DFT results

Co₆Si₂B (P-62m), (21-30) surface plane | r²SCAN | surface energy 2.4 J m-2